Computed values

At the r²SCAN+D3(BJ)-ATM level, Ga$_4$Se$_3$S (space group Cm) shows a volume of 24.0 Å^3/atom. At the DFT-PBEsol level, a zinc tin antimonide(110) slab (space group I-42d) (4.4 Å thick layer) shows an average nearest-neighbor distance of 2.655 Å, a film thickness (nucleus to nucleus) of 2.994 Å and a min. internuclear distance of 2.590 Å. At the SevenNet-0+D3(BJ) (machine-learned potential) level, an ultrathin sheet of WMoSe$_4$ (space group Pm) (1 ML) shows an energy of cleavage of 0.55 J m⁻². According to RPBE, a monoclinic gallium(III) oxide(100) slab (12.1 Å thick layer) has an ionization energy of 6.92 eV. At the DFT-PBEsol level, a CdPt$_3$(111) slab (space group Pm-3m) (4.6 Å thick layer) shows an average nearest-neighbor distance of 2.739 Å, a film thickness (nucleus to nucleus) of 2.966 Å and a min. internuclear distance of 2.702 Å. At the HSE06@PBE level, In$_2$GaP$_2$As (space group Imm2) shows a computed E$_g$ of 1.20 eV. According to DFT-PBE, a Nb$_4$V$_2$C$_3$N$_3$(100) slab (space group C2/m) (4.6 Å thick layer) (remark: doubtful: it includes the strain energy of another functional's geometry) has a surface energy γ of 2.48 J m⁻². At the DFT-PBEsol level, a WMo$_2$(001) slab (space group Fmmm) (20.0 Å thick layer) shows an average nearest-neighbor distance of 2.683 Å, a film thickness (nucleus to nucleus) of 17.59 Å and a min. internuclear distance of 2.644 Å.